Computed values

isolated Co adatom on Ta(110) whose top layer contains Pb at a fraction of 1/4
functional: r2SCAN+rVV10
remark: the adatom is metastable, as it's lower once it enters or rearranges the surface; functionals disagree on its spin; the added element's arrangement is assumed
distance to the nearest Ta atom (at its lowest site): 2.45 Å
height above the clean surface's outermost atom (at its lowest site): 1.04 Å
Bader charge (at its lowest site): -0.54 e
magnitude of its Hirshfeld spin moment (at its lowest site): 1.56 μB